Sn2MgGeO4 (space group I4mm, no. 107)
functional: LDA (VWN)
remark: doubtful: it includes the strain energy of another functional's geometry
energy of mixing from MgSn3O4 and MgGe3O4 in the I4mm structure: 9.031 meV/atom

WC-type niobium(III) nitride (space group P-6m2, no. 187), uniaxially strained by -3% along [11-20]
functional: PBEsol
density of states within about 0.2 eV of the Fermi level: 0.106 states/eV per atom
energy relative to the unstrained cell: 16.92 meV/atom
uniaxial stress, positive in tension: -17.44 GPa

SrTa2S5O (space group Cm), +2% uniaxial strain along [001], other dimensions held
functional: r2SCAN
energy relative to the unstrained cell: 1.548 meV/atom
uniaxial stress, positive in tension: 1.091 GPa

KAuSe2 (space group P4/mbm), -3% biaxial strain in the (100) plane
functional: optB88-vdW
energy relative to the unstrained cell: 10.05 meV/atom
mean in-plane stress, positive in tension: -2.016 GPa